DFT results

DFT-PBEsol run on supported Nb_2 cluster on a single layer of MoSe2, lowest total energy among the structures sampled, no cluster-surface reaction (remark: the same calculation in r2SCAN+rVV10 missed its lab check; rests on an intact structure that is metastable against reacting with the surface) finished: energy per atom to break the cluster up completely into isolated adatoms on the surface = 1.25 eV, energy to remove one atom from the cluster as an isolated adatom = 2.50 eV, energy per atom relative to the bulk metal = 3.77 eV
rev-vdW-DF2 run on supported Re_3 cluster on hydroxylated α-Al2O3(0001) at a bridging-OH density of 15.3 nm⁻², lowest total energy among the structures sampled, no cluster-surface reaction (remark: the same calculation in r2SCAN+rVV10 missed its lab check) finished: energy per atom to break the cluster up completely into isolated adatoms on the surface = 2.92 eV, energy per atom relative to the bulk metal = 4.55 eV, E_bind per atom, free-atom reference (positive = stable) = 3.53 eV
HSE06+D3(BJ)//r2SCAN+rVV10 run on cluster of 6 Co atoms on Si(111) with each top Si atom bonded to one CH3, lowest total energy among the structures sampled, no cluster-surface reaction (remark: the same calculation in r2SCAN+rVV10 missed its lab check; may include a change of the surface itself; an atom lies within the surface; the lowest form lies wholly beneath the top layer; another search's cluster is lower in this method; a larger cell may hold a lower, longer shape; the program warned about an electronic state) finished: energy per atom to break the cluster up completely into isolated adatoms on the surface = 0.42 eV, E_bind per atom, free-atom reference (positive = stable) = 2.70 eV, fragmentation energy into adsorbed clusters of 4 and 2 atoms = 1.37 eV
r2SCAN+rVV10 run on Au_3 on F-terminated TiN(111), F filling every site of the next N layer, lowest total energy among the structures sampled, no cluster-surface reaction (remark: this method missed its lab check; the intact adatom is only metastable; rests on an intact structure that is metastable against reacting with the surface; an idealized termination) finished: energy per atom to break the cluster up completely into isolated adatoms on the surface = 1.12 eV, energy to remove one atom from the cluster as an isolated adatom = 1.41 eV
DFT-PBEsol run on SiO2(101)-supported Nb_4 (α-cristobalite phase, 2.4 –OSiMe3 and 2.4 –OH per nm² of surface), lowest total energy among the structures sampled, no cluster-surface reaction (remark: the same calculation in r2SCAN+rVV10 missed its lab check; an atom lies within the surface; may include a change of the surface itself; rests on an intact structure that is metastable against reacting with the surface) finished: energy per atom to break the cluster up completely into isolated adatoms on the surface = 3.51 eV, energy to remove one atom from the cluster as an isolated adatom = 4.78 eV
rev-vdW-DF2 run on 5-atom nickel cluster supported on the bare (10-10) surface of wurtzite ZnO, lowest total energy among the structures sampled, no cluster-surface reaction (remark: the same calculation in r2SCAN+rVV10 missed its lab check; the intact adatom is only metastable) finished: energy per atom to break the cluster up completely into isolated adatoms on the surface = 0.93 eV, energy to remove one atom from the cluster as an isolated adatom = 1.46 eV
r2SCAN+rVV10 run on adsorbed Ru 2-mer on O-modified W(110) (2×1 adlayer, θ = 1/2, threefold-coordinated sites), lowest-energy motif found, surface reactions not excluded (remark: this method missed its lab check; may include a change of the surface itself; it reacts with the surface, and a lower structure may well be missing) finished: energy per atom to break the cluster up completely into isolated adatoms on the surface = 0.06 eV, energy per atom relative to the bulk metal = 1.17 eV
HSE06+D3(BJ)//r2SCAN+rVV10 run on Re_4/β-Si3N4(0001) (bare surface), lowest total energy among the structures sampled, no cluster-surface reaction (remark: the same calculation in r2SCAN+rVV10 missed its lab check; the surface is metastable, as it has a lower form) finished: energy per atom to break the cluster up completely into isolated adatoms on the surface = 0.16 eV, E_bind per atom, free-atom reference (positive = stable) = 5.85 eV
RPBE run on Sb_3 cluster on the clean RuO2(110) surface, lowest total energy among the structures sampled, no cluster-surface reaction (remark: the same calculation in r2SCAN+rVV10 missed its lab check; the slab's magnetism may be an artefact) finished: energy per atom to break the cluster up completely into isolated adatoms on the surface = 0.44 eV, energy to remove one atom from the cluster as an isolated adatom = 0.34 eV, E_bind per atom, free-atom reference (positive = stable) = 2.47 eV
HSE06+D3(BJ)//r2SCAN+rVV10 run on In6 adsorbed on single-layer 1T-HfS2, lowest total energy among the structures sampled, no cluster-surface reaction (remark: the same calculation in r2SCAN+rVV10 missed its lab check; a larger cell may hold a lower, longer shape; the program warned about an electronic state) finished: energy per atom to break the cluster up completely into isolated adatoms on the surface = -0.18 eV, E_bind per atom, free-atom reference (positive = stable) = 2.10 eV, fragmentation energy into adsorbed clusters of 4 and 2 atoms = -0.23 eV
DFT-PBEsol run on a 3-atom Bi cluster on hydroxylated monoclinic HfO2(-111), with 2.3 terminal OH and 2.3 bridging OH per nm², lowest form found, unreacted with the surface (remark: the same calculation in r2SCAN+rVV10 missed its lab check) finished: energy per atom to break the cluster up completely into isolated adatoms on the surface = 1.42 eV, energy to remove one atom from the cluster as an isolated adatom = 1.86 eV, E_bind per atom, free-atom reference (positive = stable) = 2.14 eV